Calculated properties

hexagonal BaGa(BO3)F2 (P6_3/m); r2SCAN; formation energy -3.05 eV/atom
monoclinic Ag2CuFeO4 (P2/m), temperature: 300, mass of: Fe, mass: 127.0; Boltzmann equation in r²SCAN+U, with Fe's mass set to 127 (remark: without scattering by spins); mean lattice thermal conductivity at 300 K by the Boltzmann equation in r2SCAN+U, with one element's mass changed 17.27 W/(m K); lattice thermal conductivity in its best direction at 300 K by the Boltzmann equation in r2SCAN+U, with one element's mass changed 25.33 W/(m K); lattice thermal conductivity in its worst direction at 300 K by the Boltzmann equation in r2SCAN+U, with one element's mass changed 11.70 W/(m K); ratio of the best direction's lattice thermal conductivity to the worst's at 300 K by the Boltzmann equation in r2SCAN+U, with one element's mass changed 2.17; mean lattice thermal conductivity with one isotope of each element at 300 K by the Boltzmann equation in r2SCAN+U, with one element's mass changed 17.47 W/(m K); lattice thermal conductivity along a at 300 K by the Boltzmann equation in r2SCAN+U, with one element's mass changed 11.70 W/(m K)
(10-10) hexagonal TiMoN2 surface (P6_3/mmc); r2SCAN; work function 3.64 eV
tetragonal Ca2TiO4 (P4_122); r²SCANh; formation energy -3.35 eV/atom
cubic PrPd3O4 (Pm-3n); r2SCAN (remark: 4f moments left out); magnetic moment 0.00 μB/atom
tetragonal NaLa4S5 (I4/m); r²SCAN+U; free path beyond which half of the heat is carried at 300 K by the Boltzmann equation in r2SCAN+U 114.0 nm; share of the heat-carrying phonons' scattering that is by four-phonon collisions at 300 K by the Boltzmann equation in r2SCAN+U 13.9 %; rise in the lattice thermal conductivity in r2SCAN+U at 300 K with one isotope of each element 0.3 %
YCu4Zn8 (I4/mmm), (112) surface; r2SCAN; surface energy 1.38 J/m2
orthorhombic Ca3Bi2O (Cmcm); r²SCAN+rVV10, for the best-conducting or the mean polarisation; energy of the lowest plasmon for the best-conducting or the mean polarisation 2.63 eV
Sc3TiN4 (Cmmm); r2SCAN; formation energy -2.12 eV/atom
tetragonal Y5GaTe4 (I4/m); r²SCAN+rVV10; calculated band gap 0.00 eV
trigonal SrMg2P2 (P-3m1); strained cells' stresses (r²SCAN); longitudinal modulus, as AMSET was given it 119 GPa
orthorhombic Nd2ZnSi3 (Imm2); r2SCAN; bulk modulus 90 GPa
MgGaAlTe4 (I-4), temperature: 300, mass of: Mg, mass: 112.4; Boltzmann equation in r²SCAN, with Mg's mass set to 112.4; mean lattice thermal conductivity at 300 K by the Boltzmann equation in r2SCAN, with one element's mass changed 3.92 W/(m K); lattice thermal conductivity in its best direction at 300 K by the Boltzmann equation in r2SCAN, with one element's mass changed 4.49 W/(m K); lattice thermal conductivity in its worst direction at 300 K by the Boltzmann equation in r2SCAN, with one element's mass changed 3.64 W/(m K); ratio of the best direction's lattice thermal conductivity to the worst's at 300 K by the Boltzmann equation in r2SCAN, with one element's mass changed 1.23; mean lattice thermal conductivity with one isotope of each element at 300 K by the Boltzmann equation in r2SCAN, with one element's mass changed 4.01 W/(m K); mean width of the phonons, as a share of their frequency, at 300 K by the Boltzmann equation in r2SCAN, with one element's mass changed 0.95 %
triclinic Li2Ti12O25 (P1); HSE06; magnetic moment 0.00 μB/atom
full-Heusler Ni2MnSb; r²SCAN+DMFT at 600 K with a fixed double counting; resistivity's change with a tenth of the assumed scattering rate 24 %; paramagnet's power factor at 600 K by DMFT 4.9 μW/(cm K²); paramagnet's electronic thermal conductivity at 600 K by DMFT 12.5 W/(m K)
triclinic ZnCrP2O7 (P-1); r²SCAN+U (remark: the magnetic order is undecided); largest atomic moment 3.10 μB; magnetisation 0.38 T; lead of parallel spins over the best other order -1 meV per magnetic atom